We ran HSE06 with spin-orbit coupling on α-AgSbS2 [C2/c] and found that its excess of the least direct gap over the band gap by HSE06 with spin-orbit coupling is 0.15 eV and its narrowing of HSE06's band gap by spin-orbit coupling is 0.03 eV.

We ran HSE06 with spin-orbit coupling on NaAs [P21/c] and found that its excess of the least direct gap over the band gap by HSE06 with spin-orbit coupling is 0.04 eV and its narrowing of HSE06's band gap by spin-orbit coupling is 0.01 eV.

We ran HSE06 with spin-orbit coupling on Zn(N3)2 [C2] and found that its excess of the least direct gap over the band gap by HSE06 with spin-orbit coupling is 0.01 eV and its narrowing of HSE06's band gap by spin-orbit coupling is 0.00 eV.

When CuNiSbS3 [P212121] is calculated with HSE06 with spin-orbit coupling, the excess of the least direct gap over the band gap by HSE06 with spin-orbit coupling is 0.00 eV and the narrowing of HSE06's band gap by spin-orbit coupling is 0.03 eV.

We ran HSE06 with spin-orbit coupling on ilmenite-type ZnGeO3 [R-3] and found that its excess of the least direct gap over the band gap by HSE06 with spin-orbit coupling is 0.18 eV and its narrowing of HSE06's band gap by spin-orbit coupling is 0.00 eV.

We ran HSE06 with spin-orbit coupling on Cu2CdSiTe2S2 [C2] and found that its excess of the least direct gap over the band gap by HSE06 with spin-orbit coupling is 0.00 eV and its narrowing of HSE06's band gap by spin-orbit coupling is 0.07 eV.

When BaC4O4 [I4/mcm] is calculated with HSE06 with spin-orbit coupling, the excess of the least direct gap over the band gap by HSE06 with spin-orbit coupling is 0.11 eV and the narrowing of HSE06's band gap by spin-orbit coupling is 0.00 eV.

We ran HSE06 with spin-orbit coupling on zircon ThGeO4 and found that its excess of the least direct gap over the band gap by HSE06 with spin-orbit coupling is 0.04 eV and its narrowing of HSE06's band gap by spin-orbit coupling is 0.09 eV.

We ran HSE06 with spin-orbit coupling on orthorhombic SnSe [Pnma] and found that its excess of the least direct gap over the band gap by HSE06 with spin-orbit coupling is 0.27 eV and its narrowing of HSE06's band gap by spin-orbit coupling is 0.03 eV.

We ran HSE06 with spin-orbit coupling on ordered GeTe0.5S0.5 [P21/m] and found that its excess of the least direct gap over the band gap by HSE06 with spin-orbit coupling is 0.22 eV and its narrowing of HSE06's band gap by spin-orbit coupling is 0.04 eV.

When CuIn5S8 thiospinel is calculated with HSE06 with spin-orbit coupling, the excess of the least direct gap over the band gap by HSE06 with spin-orbit coupling is 0.09 eV and the narrowing of HSE06's band gap by spin-orbit coupling is 0.01 eV.

We ran HSE06 with spin-orbit coupling on Sn2SeBr2 [R-3m] and found that its excess of the least direct gap over the band gap by HSE06 with spin-orbit coupling is 0.00 eV and its narrowing of HSE06's band gap by spin-orbit coupling is 0.07 eV.